Computed values

1. SrO2 (space group Immm): optB88-vdW calculated bandgap 1.90 eV
2. Al5PAs3Sb (space group Imm2): PET-MAD-S 1.6+D3(BJ) (machine-learned potential) polycrystalline shear modulus in the Voigt-Reuss-Hill approximation 38.10 GPa, Hill-averaged Young's modulus 96.28 GPa, Poisson's ratio from the Hill-averaged bulk and shear moduli 0.264, Vickers hardness HV from an empirical formula 5.753 GPa, vL (polycrystal) 5.699 km/s, polycrystalline shear wave velocity 3.229 km/s
3. KTlCu4Nb2S8 (space group Pm): SevenNet-0 (machine-learned potential) V/N 24.5 Å³/atom
4. ordered Sc0.4Al0.6N (space group Imm2): GGA-PBEsol (remark: doubtful) conduction-band effective mass 0.81 m₀
5. CdZn4SSe4 (space group R3m): HSE12s calculated direct band gap 1.982 eV, mh* (harmonic average over directions) 0.437 m₀
6. Sc3InO6 (space group P-3m1): GGA-PBEsol lowest zone-center optical phonon frequency (negative if imaginary) 80.08 cm⁻¹, relative permittivity εr (electronic contribution, averaged over directions) 4.679, mean phonon thermal conductivity κph at a temperature of 300 K 4.843 W m⁻¹ K⁻¹, lattice thermal conductivity κ⊥ (normal to c) at 300 K 5.012 W m⁻¹ K⁻¹, c-axis component of the lattice thermal conductivity tensor at 300 K 4.504 W m⁻¹ K⁻¹, κl,avg (300 K, no isotope scattering) 4.845 W m⁻¹ K⁻¹
7. MgSnN2 (space group I-42d): GGA-PBEsol bulk modulus B0 129 GPa
8. Al4PBiSb2 (space group R3m): TASK mh* (harmonic average over directions) 0.220 m₀
9. Ir3WO8 (space group Immm): GGA-PBEsol average DOS within approximately ±0.4 eV of the Fermi level 0.398 states/eV per atom, spin polarisation in the vicinity of the Fermi level 8.59 %, max. atomic spin moment ms 0.327 μB
10. LiHg2BSe4 (space group I-4), -1.5% biaxial strain in the (001) plane: r2SCAN meta-GGA (remark: doubtful) static dielectric constant 16.2
11. Ga3BP4 (space group R3m): GGA-PBEsol polycrystalline shear wave velocity 3.887 km/s, Debye temperature from elastic wave velocities 490.4 K
12. CoMo3 (space group Immm), -0.5% strain applied along the [001] axis: EAM (force field) E_strain 0.274 meV atom⁻¹, uniaxial stress σ (positive in tension) -1.166 GPa
13. Zn2GeTe4 (space group I-42m): GGA-PBEsol bulk modulus B0 32 GPa
14. 1T-TiS2, under +3.6% shear between [1-100] and [11-20]: DFT-LDA average DOS within approximately ±0.2 eV of the Fermi level 0.188 states/eV per atom, Fermi velocity averaged over the Fermi surface 2.917 10⁵ m/s, E_strain 4.430 meV atom⁻¹, tangential stress 2.275 GPa
15. Sc4Ga2N (space group I4/mmm): PET-MAD-S 1.6 (machine-learned potential) lowest zone-center optical phonon frequency (negative if imaginary) 116.3 cm⁻¹
16. Cs3CuF6 (space group P-1): HISS lowest zone-center optical phonon frequency (negative if imaginary) 29.61 cm⁻¹
17. VCuAl (space group P4/nmm): MACE-MPA-0 (machine-learned potential) bulk modulus B0 138 GPa
18. Sc2GeS4 (space group R-3m): rVV10 V/N 23.3 Å³/atom
19. In4AlAs4Sb (space group R3m), under +0.75% shear between [1-100] and [11-20]: GGA-PBEsol (remark: without LO-TO splitting) highest phonon wavenumber at q = 0 (without LO–TO splitting) 348 cm⁻¹
20. MoPt2Ag (space group P4/mmm): HSE06 hybrid DFT C13 150.5 GPa, C33 275.8 GPa, C44 92.48 GPa, Poisson's ratio from the Hill-averaged bulk and shear moduli 0.303, vL (polycrystal) 4.529 km/s, polycrystalline shear wave velocity 2.406 km/s
21. TiHfSb (space group I4mm), lattice fixed to that of TiNbSb: GGA-PBEsol ab-plane electron-phonon resistivity at 300 K 47.59 μΩ·cm, phonon-limited electrical resistivity ρc at 300 K 23.69 μΩ·cm, λe-ph 0.380, electronic mean free path at T = 300 K 3.989 nm
22. rhombohedral perovskite KNbO3: GGA-PBEsol mean phonon thermal conductivity κph at a temperature of 300 K 8.221 W m⁻¹ K⁻¹, lattice thermal conductivity κ⊥ (normal to c) at 300 K 8.452 W m⁻¹ K⁻¹, c-axis component of the lattice thermal conductivity tensor at 300 K 7.760 W m⁻¹ K⁻¹, κl,avg (300 K, no isotope scattering) 8.268 W m⁻¹ K⁻¹; vs experiment: KNbO3 (orthorhombic, Amm2): thermal conductivity 4 W/(m K)
23. Al3PSb2 (space group Imm2), (001) plane strained biaxially by +1.5%: r2SCAN meta-GGA unit cell dimension a 4.261 Å, length of lattice vector b 12.79 Å, unit-cell parameter c 5.847 Å, mass density 3.704 g/cc, mean nearest-neighbor separation 2.491 Å, distance from antimony to the closest atom in its first coordination shell 2.656 Å
24. SrAgSi3 (space group I4mm): r2SCAN meta-GGA V/N 19.7 Å³/atom